First-principles data

1. tetragonal Sc2AgGa9 (#123): DFT (r2SCAN) mean atomic volume 17.1 Å^3/atom
2. monoclinic Sr4SnI4 (#12): r²SCAN+rVV10 mean atomic volume 42.2 Å^3/atom
3. tetragonal Sc2ZrIn (#119): DFT (r2SCAN) mean atomic volume 22.9 Å^3/atom
4. tetragonal Hf2RuPdSb2 (#122): DFT (r2SCAN) mean atomic volume 20.8 Å^3/atom
5. rhombohedral RbBiZn2Br8 (#148): r²SCAN+rVV10 mean atomic volume 31.6 Å^3/atom
6. cubic Na2Pd6P (#225): DFT (r2SCAN) mean atomic volume 16.4 Å^3/atom
7. tetragonal ZrNbSi (#139): DFT (r2SCAN) mean atomic volume 18.1 Å^3/atom
8. monoclinic Ta3VO8 (#8): r²SCAN+U mean atomic volume 13.2 Å^3/atom
9. tetragonal SrScSb (#129): r²SCAN+rVV10 mean atomic volume 29.8 Å^3/atom
10. tetragonal Ta2Tc (#139): DFT (r2SCAN) mean atomic volume 16.6 Å^3/atom
11. hexagonal LaRh2Ga3 (#191): DFT (r2SCAN) mean atomic volume 17.9 Å^3/atom
12. monoclinic La3NiPt8 (#8): DFT (r2SCAN) mean atomic volume 19.2 Å^3/atom